According to PBEsol, neutral $\mathrm{Va_{Cr}}$ (site 1 of 3) in Cr$_{5}$V$_{3}$ (Cmmm, #65) (simulation box of 32 atoms) has a near-Fermi-level density of states (DOS, window half-width ≈ 0.4 eV) of 0.918 states/eV per atom.